Formula, Space group, System, Method, Remark, Result
Ta3CrAl2C2, No. 156, "neutral antisite Cr on the Al sublattice (12-fold site), 32-atom cell", HISS, -, density of states within about 0.4 eV of the Fermi energy 0.222 states/eV per atom; spin polarisation in the vicinity of the Fermi level 7.00 %; total magnetic moment per cell 12.52 μB; largest on-site spin moment 3.835 μB
KYIn2Cl6, No. 146, "neutral vacant Cl site (site 1 of 2), 30-atom cell, from the pure elements", r²SCAN, -, defect formation energy 4.20 eV
TaMnPt2, No. 139, "(100) slab, 3.9 Å film", PET-OMat-S (machine-learned potential), -, surface energy 2.12 J m-2
Ba4Ag2O, P21/m, "(100) surface, 14.6 Å film", GGA-PBEsol, -, WF 2.22 eV
BaMg2AuZn, No. 107, "(100) slab, 4.5 Å film", GGA-PBEsol, -, theoretical electronic band gap 0.00 eV
TiMo, No. 221, -, GGA-PBEsol, -, average volume per atom 15.3 A^3/atom
La2PdCuGe2, No. 187, "(11-20) slab, 4.3 Å film", DFT-LDA, doubtful: it includes the strain energy of another functional's geometry, surface energy 1.35 J m-2
Sc5BiSe4, Immm, "(010) surface, 8.3 Å film", r²SCAN, -, surface energy 0.41 J m-2
Ta5VFeIr, No. 25, -, PET-OMat-S (machine-learned potential), -, "Voigt–Reuss–Hill shear modulus 91.56 GPa; E_VRH 240.9 GPa; Γ-point frequency of the computational cell's topmost phonon branch 298.4 cm^-1; E_mix (ref. V6FeIr and Ta6FeIr, both Pm-3) 28.35 meV per atom; Hill-averaged Poisson ratio 0.316; aggregate compressional wave velocity VP 4.711 km/s"
AgBC4N4 (silver tetracyanoborate), No. 215, "Ru dopant on an Ag site, 1 in 4", r²SCAN, -, total magnetic moment per cell 3 μB
Zr3InC, No. 12, -, GGA-PBEsol, -, average volume per atom 18.7 A^3/atom
Co5Se8, No. 216, "(001) slab, 14.5 Å film", r²SCAN, -, mean distance to the closest neighbouring atom 2.267 Å; separation of the film's two opposite outermost atomic planes 12.14 Å; minimum interatomic distance 2.212 Å